First-principles data

Hf3Ta3C4 (P-3m1), at 5 GPa by LAK → mean atomic volume 14 Å^3/atom